According to PBEsol+D3(BJ), KZnP(11-20) surface in P6_3/mmc (film thickness 6.1 Å) has an electron affinity of 2.66 eV. According to r2SCAN, Ti2Pd2Sn in R-3m has an enthalpy of formation of -0.58 eV per atom. According to PBEsol, SrPb3Ge2Se8 in C2 has a mh* (harmonic average over directions) of 1.142 mₑ and a mixing enthalpy with respect to Ama2 Sr2GeSe4 and Ama2 Pb2GeSe4 of -4.911 meV atom⁻¹. According to r2SCAN, Ti4Mo3(001) surface in C2/m (film thickness 10.4 Å) has a density of states within about 0.2 eV of the Fermi energy of 1.086 states/eV per atom. At the PBEsol level, Fe2PtPdNi2(101) surface in P4/mmm (film thickness 10.2 Å) shows a density of states within about 0.2 eV of the Fermi energy of 1.042 states/eV per atom, a spin polarization near the Fermi level of -61.45 % and a maximum spin magnetic moment on a single atom of 3.021 μ_B. At the rev-vdW-DF2 level, a neutral missing W atom in MoWS2Te2 in P-6m2 (calculated in a cell of 24 atoms) shows an average outward movement of the atoms coordinating the defect site of 0.069 Å and a largest atomic shift in the host crystal of 0.108 Å. According to PBEsol, the (11-20) surface of Sc2SbTe in P63/mmc (10.2 Å film) has a density of states within about 0.2 eV of the Fermi energy of 0.560 states/eV per atom. According to r2SCAN+rVV10, Rb2ZnTe2 in Ibam has a calculated largest gap near EF of 2.474 eV and a calculated occupied-unoccupied gap of 2.474 eV. According to r2SCAN+rVV10, a substitutional Cl atom (site 2 of 2) in graphite (carbon) in P6_3/mmc (doped with 6.25% chlorine) has a calculated occupied-unoccupied gap of 0.000 eV. At the LDA+U level, a neutral missing Y atom in YCu6O8 in Fm-3m (calculated in a cell of 60 atoms) shows a density of states within about 0.4 eV of the Fermi energy of 0.492 states/eV per atom. At the HISS+SOC level, RbScTe2(11-20) surface in P6_3/mmc (film thickness 10.6 Å) shows a calculated band gap of 2.05 eV. According to PBEsol, CoPdPt2Se6 in R-3 has a C33 of 64.75 GPa, a C44 of 17.98 GPa, a highest Γ-point phonon frequency of the simulation cell of 241.9 cm^-1, a mixing enthalpy with respect to R-3 CoPd3Se6 and R-3 CoPt3Se6 of -42.58 meV atom⁻¹, a νH of 0.333 and a longitudinal sound velocity vl (polycrystalline) of 3.404 km/s. According to r2SCAN, ordered Cd0.4Zn0.6S(100) surface in C2 (film thickness 13.2 Å) has an electron affinity of 4.31 eV. According to PBE0, a neutral Te-on-Cd antisite defect (site 2 of 4) in Cd4Zn3S5Te2 in R3m (calculated in a cell of 42 atoms) has a calculated largest gap near EF of 1.337 eV and a calculated occupied-unoccupied gap of 1.337 eV. At the vdW-DF3-opt2 level, fluorite calcium fluoride(311) surface (film thickness 6.5 Å) shows an electron affinity of 2.38 eV. According to r2SCAN, a C atom occupying a N lattice site (next to 3 In, 2 Sc and 1 Y) in Y2ScInN4 in Pmm2 (site fraction 1/16) has a substitution energy of 3.44 eV. According to PBEsol, CoRuPt2Ni6Al6 in Imm2 has a density of states within about 0.4 eV of the Fermi energy of 0.656 states/eV per atom, a highest Γ-point phonon frequency of the simulation cell of 409.4 cm^-1 and a mixing enthalpy with respect to Amm2 CoPtNi3Al3 and Amm2 RuPtNi3Al3 of 1.070 meV atom⁻¹. At the TM level, S substituting for O (3-fold site) in RbLiZnO2 in C2/m (8.33% S) shows a calculated largest gap near EF of 2.182 eV and a calculated occupied-unoccupied gap of 2.182 eV. According to MACE-MPA-0 (machine-learned potential), S substituting for O (site 1 of 4) in Ba2Ta5O9 in P4/mmm (1 in 18) has a substitution energy of 5.19 eV. At the HSE06 level, BeCN2(100) surface in I-4m2 (film thickness 11.8 Å) shows a calculated band gap of 5.27 eV. At the HSEsol level, Au3GeSb(010) surface in P-1 (film thickness 12.4 Å) shows a density of states within about 0.2 eV of the Fermi energy of 0.320 states/eV per atom. At the HSE06 level, a neutral Zr-on-Sr antisite defect in Sr2Ag2ZrS5 in C2/m (vs. pure elements, 30 atoms/cell) (remark: doubtful: it includes the strain energy of another functional's geometry) shows a formation enthalpy of 2.33 eV. At the r2SCAN+rVV10 level, an In atom occupying a Sn lattice site in HfTaSn2S8 in C2/m (site fraction 1/4) shows a density of states within about 0.4 eV of the Fermi energy of 0.314 states/eV per atom. At the vdW-DF3-opt1 level, PtPd3Au2(101) surface in P4/mmm (film thickness 13.6 Å) shows a density of states within about 0.2 eV of the Fermi energy of 1.341 states/eV per atom.